DFT results

1. beta-Si₃N₄, interstitial nitrogen, net spin moment: 1 μB for charge 0, 0 μB for charge -1, metastable defect configuration for charge 0: DD-r²SCAN (remark: such values missed their lab check) E(q = 0, Req of q = -1) − E(q = 0, Req of q = 0) 1.58 eV, Huang–Rhys factor in charge state 0, starting from the geometry of charge state -1 32, 1D effective phonon energy ħΩ, charge 0, 0/-1 CCD 46 meV, E(q = -1, Req of q = 0) − E(q = -1, Req of q = -1) 1.70 eV, Huang–Rhys factor in charge state -1, starting from the geometry of charge state 0 30, 1D effective phonon energy ħΩ, charge -1, 0/-1 CCD 52 meV
2. bare Ir(111) slab, C atom (in C2H6ClSi; bonded to 3 H and Si; one of 2 alike) of reacted SiMe2Cl2 (split into C2H6ClSi (on Ir) and Cl (on Ir)), coverage = 0.98/nm2: PBEsol ΔSCF on r²SCAN+rVV10 geometries (remark: its lab check passed, but had no case like this; other products may be lower) C 1s BE (vs. EF, one-point calibration to experiment) 283.44 eV
3. gas-phase reaction WOI3 → WOI2 + I: ωB97M-V//PBE0-D3(BJ) in PySCF (remark: not checked against measurements) ΔH_298K of reaction 212.1 kJ/mol
4. amorphous form of In₂O₃, In atom (with a share of the trapped electrons; neighbours O at 2.10, 2.17, 2.25, 2.28 and 2.37 Å; nearest metal In at 2.94 Å; 5.31 Å from the defect) at interstitial H (charge -1; as a hydroxyl; nearest metals In at 2.5 Å, In at 2.5 Å, In at 2.6 Å, In at 2.8 Å and In at 2.8 Å): r²SCAN ΔSCF (remark: not checked against measurements; a learned potential made the glass; it may ionize in a larger cell; metals trap two of the electrons, and in HSE06 such forms are almost never as stable as charge +1; includes a lasting rearrangement of the glass; without the cell's charged background, about 0.2 eV higher per unit of positive charge) In 3d chemical shift in binding energy, referenced to the average of all In sites in the defect-free film -0.55 eV
5. amorphous form of InGaZnO₄, O atom (bonded to 3 In and 1 Ga; 3.26 Å from the defect) at an O vacancy holding one H (charge +1; as H on metal; the missing O was bonded to 1 In, 2 Ga and 1 Zn; nearest metals Ga at 1.9 Å, Zn at 2.1 Å, In at 2.3 Å, Ga at 2.5 Å and Ga at 2.9 Å): LAK on r²SCAN geometries (remark: such values missed their lab check; a learned potential made the glass) electric quadrupole coupling constant C_Q of the O-17 nucleus 2.16 MHz
6. amorphous Al₂SiO₅ network, reaction Al-O + H2O → Al-OH + H-O of one molecule with one Al-O bond, lowest identified by screening such bonds: r²SCAN+rVV10 (remark: barely checked against measurements; a learned potential made the glass; probably about 0.2 eV too low, to judge by coupled cluster on molecules; the search is unsure in glasses with a metal; a higher saddle may lie on the way) energy of the transition state with respect to the separated reactants (free molecule and glass) -1.19 eV
7. W₅Si₃ (space group I4/mcm, tetragonal), randomly located silicon vacancy defects (V_Si), 6.2 defects per 100 lattice sites, i.e. 17% of the Si sublattice: r²SCAN on PBEsol geometries DOS at EF 0.51 states/(eV atom)
8. gas-phase dissociative electron attachment e⁻ + (SiMe2O)3 → C5H15O3Si3 (SMILES C[Si]1O[Si](C)(C)O[Si](C)(C)O1) + CH3⁻, parent molecule: hexamethylcyclotrisiloxane: B2GP-PLYP-D3(BJ)//ωB97X-D3(BJ) (remark: not checked against measurements) thermochemical threshold Eth(0 K) 4.06 eV
9. a free-standing (100) film of 6 cation layers cut from polar orthorhombic (Pca21) ZrO2, polar axis c, 1×2 cell, bare, doped with 1 Ge for Zr per 51 Å² cell, dopants in the second cation layer: one-shot HSE06 on r²SCAN+rVV10 orbitals and geometries (remark: the same calculation in r2SCAN+rVV10 missed its lab check; includes the doped film's leaving its phase; includes the doped film's leaving its phase with the dopants in the middle) segregation energy from the film's middle (negative if favorable) 0.002 eV per Ge
10. elementary step CH₂C(CH₂)NCHC* → CH₂C(CH₂)N* + CHC* on Ni-terminated δ-phase Ni₂Si(100) (b < a < c setting): rev-vdW-DF2 (remark: this method missed its lab check; the surface itself rearranges) ETS − EIS, with the adsorbed reactant as initial state 1.34 eV
11. coincidence interface of NiAl(110) with two sheets of graphene, 9:20 surface unit cell match, twist angle 30°, graphene strain 0.8% and -1.2%: r²SCAN (remark: this method missed its lab check; an idealized interface) Wad 0.08 J/m²
12. bare Cu(111), reaction Mo(MeCp)(CO)2(NO) → O* + C8H7MoNO2* (Mo(MeCp)(CO)2(NO) = dicarbonyl(methylcyclopentadienyl)(nitrosyl)molybdenum), 0.88 nm² cell, gas at 10 Pa: transition-state theory on optB88-vdW//r²SCAN+rVV10 (remark: r2SCAN+rVV10 missed its lab check on sticking probabilities; with estimated vibrations) log10 of net reaction events per site per second at 150 °C, disregarding competing reactions -1.7, log10 of net reaction events per site per second at 250 °C, disregarding competing reactions -1.8, log10 of net reaction events per site per second at 350 °C, disregarding competing reactions -1.9, log10 of net reaction events per site per second at 450 °C, disregarding competing reactions -3.1
13. wurtzite GaN co-doped with Mg (8.33% of cation sites) and Si (8.33% of cation sites), (0001) film, biaxial strain ε = -2%, one quasi-random cation arrangement in a Ga₄₀Mg₄Si₄N₄₈ cell: r²SCAN+rVV10 (remark: not checked against measurements) kt2 (electromechanical coupling) 0.8 %
14. wurtzite AlN doped with 25% In on the cation sites, with the dopants aligned in continuous columns along the c axis, no external stress, supercell composition Al₃₆In₁₂N₄₈, one polar domain: HSE06 (remark: the same calculation in r2SCAN+rVV10 missed its lab check) d33 5.4 pm/V, d31 -2.4 pm/V, d15 -3.6 pm/V, film piezoelectric modulus d33,f under substrate clamping, along c 3.94 pm/V
15. Mo(NH₃)Cl₄* → Mo(HCl)(NH₂)Cl₃* on the Mo/N-terminated β-Mo₂N(001) surface: harmonic transition-state theory on optB88-vdW//rev-vdW-DF2 (remark: the same calculation in rev-vdW-DF2 missed its lab check on barriers) lg(k_fwd/s⁻¹) at 200 °C -1.3, lg(k_fwd/s⁻¹) at 300 °C 1.1, lg(k_fwd/s⁻¹) at 400 °C 2.7, log₁₀ of the backward rate constant kb (s⁻¹) at 300 °C 10.2
16. I_Mo defect 3.1 Å beneath the Si-terminated surface of tetragonal MoSi₂(112): RPBE on rescaled rev-vdW-DF2 geometries (remark: the same calculation in rev-vdW-DF2 missed its lab check on pure metals; metastable, as a structure with a displaced host atom lies over 1 eV lower; reference state: metastable, as a structure with a displaced host atom lies lower) segregation energy relative to the equivalent site 5.0 Å below the surface (negative if this site is favored) -0.93 eV